Calculated properties

We ran PBE on Ga2AlAs3 (Cm, no. 8) (uniaxial strain ε = -1% along [100]) and found that its calculated band gap is 0.52 eV.

When CoCu3 (P6_3/mmc, no. 194) is calculated with PET-OMat-S (machine-learned potential), the shear modulus (Hill average) is 53.90 GPa, the Young's modulus (Hill average) is 144.7 GPa, the elastic constant C11 is 230.1 GPa, the elastic constant C12 is 138.0 GPa, the elastic constant C13 is 94.32 GPa and the elastic constant C33 is 266.4 GPa.

When LaOF (P4/nmm, no. 129) is calculated with PBEsol, the lowest optical phonon at the zone centre (negative if imaginary) is 82.90 cm⁻¹ and the mean electronic relative permittivity is 4.240.

We ran revPBE on Ni2In-type Mn2Sn and found that its magnetic moment is 1.94 μB per atom. Experiment gives it a saturation moment per atom of 0.9 μB.